DFT results

According to SevenNet-0 (machine-learned potential), SrHfF6 in R-3m has a minimum optical phonon frequency ω_min at the Γ point (imaginary modes negative) of -25.49 1/cm.

At the r²SCAN level, L12 SnPt3 (ε_biax = +1% in the (001) plane) shows a minimum optical phonon frequency ω_min at the Γ point (imaginary modes negative) of 79.72 1/cm.

At the r²SCAN level, LiLa5S8 in I-4 shows a minimum optical phonon frequency ω_min at the Γ point (imaginary modes negative) of -40.81 1/cm, a ⟨ε_∞⟩ of 6.886, a long-wavelength refractive index n_∞ averaged over polarisation directions of 2.624 and a n_e − n_o of 0.024.

According to PBEsol, PbSr3O4 in Amm2 ((100) biaxial strain, ε_∥ = +4.5%, ε_⊥ = 0) has a minimum optical phonon frequency ω_min at the Γ point (imaginary modes negative) of -99.54 1/cm, a ⟨ε_∞⟩ of 5.220 and a long-wavelength refractive index n_∞ averaged over polarisation directions of 2.285.

According to HISS, Y2C3N6 in C2/m (-3% biaxial strain in the (001) plane) has a minimum optical phonon frequency ω_min at the Γ point (imaginary modes negative) of 120.8 1/cm.

According to PBEsol, ScAuTe2 in R3m has a minimum optical phonon frequency ω_min at the Γ point (imaginary modes negative) of 48.96 1/cm.

At the HSE06 level, BaPt3P in P4mm (remark: doubtful: it relaxed to a cell whose proportions differ from the given one's by over 8%) shows a minimum optical phonon frequency ω_min at the Γ point (imaginary modes negative) of 50.48 1/cm.

According to PET-MAD-S 1.6 (machine-learned potential), TaCu3S3Te in R3m has a minimum optical phonon frequency ω_min at the Γ point (imaginary modes negative) of 73.04 1/cm, an isotropic average of the lattice thermal conductivity tensor at 300 K of 4.103 W/m·K, a lattice contribution to the thermal conductivity normal to the c axis at 300 K of 4.018 W/m·K, a lattice thermal conductivity κ_L along c at 300 K of 4.275 W/m·K and a κ_l,avg (300 K, no isotope scattering) of 4.147 W/m·K.

At the r²SCAN level, BiNbLi2O6 in R-3 shows a minimum optical phonon frequency ω_min at the Γ point (imaginary modes negative) of 120.8 1/cm, an isotropic average of the lattice thermal conductivity tensor at 300 K of 5.158 W/m·K, a lattice contribution to the thermal conductivity normal to the c axis at 300 K of 4.897 W/m·K, a lattice thermal conductivity κ_L along c at 300 K of 5.679 W/m·K and a κ_l,avg (300 K, no isotope scattering) of 5.164 W/m·K.

According to PET-OMAD-S (machine-learned potential), TlCdRhCl6 in P312 has a minimum optical phonon frequency ω_min at the Γ point (imaginary modes negative) of 23.93 1/cm.

According to PET-OMat-S (machine-learned potential), hafnium monosulfide in P6_3/mmc (keeping the TiS lattice) has a minimum optical phonon frequency ω_min at the Γ point (imaginary modes negative) of 149.4 1/cm.

According to PBEsol, Cu4CaP2 in R-3m (ε_biax = -0.5% in the (0001) plane) has a minimum optical phonon frequency ω_min at the Γ point (imaginary modes negative) of 97.44 1/cm.

According to r²SCAN, Zn3TeS2 in I2_12_12_1 has a minimum optical phonon frequency ω_min at the Γ point (imaginary modes negative) of 52.13 1/cm, a ⟨ε_∞⟩ of 8.376 and a long-wavelength refractive index n_∞ averaged over polarisation directions of 2.894.

At the r²SCAN level, GaB4As3PSb in P1 shows a minimum optical phonon frequency ω_min at the Γ point (imaginary modes negative) of 150.2 1/cm, a ⟨ε_∞⟩ of 10.53 and a long-wavelength refractive index n_∞ averaged over polarisation directions of 3.245.

At the LDA level, CsNbO3 in R3m shows a minimum optical phonon frequency ω_min at the Γ point (imaginary modes negative) of 163.2 1/cm, a ⟨ε_∞⟩ of 5.349, a long-wavelength refractive index n_∞ averaged over polarisation directions of 2.313 and a n_e − n_o of -0.160.

At the HSE06 level, CrB-type nickel monoboride (applied [100]–[010] shear of +2.25%) shows a minimum optical phonon frequency ω_min at the Γ point (imaginary modes negative) of 201.4 1/cm.